DFT results

r²SCAN predicts that Zr₅Mg₃ [#25] has a calculated energy band gap of 0.00 eV.

r²SCAN gives Cr₃Se₈ [#148] a total magnetic moment per atom of 0.73 Bohr magnetons per atom.

r²SCAN predicts that the (100) facet of BeSiSb₂ [#122] has a surface energy per unit area of 0.82 J/m2.

r2SCAN with spin-orbit coupling, by independent particles and with the shift to HSE06's gap predicts that zavaritskite (bismuth oxide fluoride) (gap: HSE06, wavelength: 589, thickness: 500) has a difference in optical absorption threshold between polarizations including spin-orbit interaction of 0.68 eV, an absorption coefficient α at λ = 589 nm (SOC included) of 0 per μm, an upper limit of solar power conversion efficiency (PCE) for a 500 nm film with SOC included of 0.0 %, an ε∞ (IPA+SOC) of 4.73 and an Abbe number including spin–orbit coupling of 24.0.

r²SCAN predicts that HfScSi₂ [#38] has a ρ0λ of 19.2 10⁻¹⁶ Ω m², a best-axis resistivity scaling figure of merit ρ0 × λ of 11.3 10⁻¹⁶ Ω m², a worst-axis ρλ product of 30.5 10⁻¹⁶ Ω m² and a charge-current spin polarization Pj (majority spin positive) of 0.00 %.

r²SCAN predicts that Si2(CN2)N2 [Aea2] has a ΔHf of -0.77 eV/atom.

r²SCAN gives the (010) facet of NaRb₃Te₂ [#31] a surface energy per unit area of 0.21 J/m2.

r2SCAN+U predicts that VMnLiO₄ [#91] has a G-modulus of 55 GPa and an E of 143 GPa.

r2SCAN, from the Fermi surface gives Cu₂Te₃ [#12] a mean plasma frequency of 4.03 eV.

r²SCAN gives BeTe [F-43m] a λ (r2SCAN, 0.1 holes/atom) of 0.41, an ω_log (r2SCAN, 0.1 holes/atom) of 23.2 meV, an anisotropic Tc at a doping of 0.1 holes per atom (r2SCAN) of 0.9 K and a r2SCAN-calculated critical temperature for superconductivity at a hole doping level of 0.1 per atom of 1.0 K.

r²SCAN gives 1T-MoS2 [P-3m1] an Ep,mid/Ep,max of the three principal plasma energies of 1, a fraction of incident solar radiation absorbed by a flat surface of 53 %, a visible light transmission (VLT) at 10 nm film thickness of 55 %, a −ε1/ε2 at 633 nm of 0.04, a reflectance (633 nm) of 42 % and a variation of reflectance R with polarisation at 633 nm of 29 points.

r²SCAN predicts that Ga₅Ir₆Mn [#71] has a ΔHf of -0.48 eV/atom.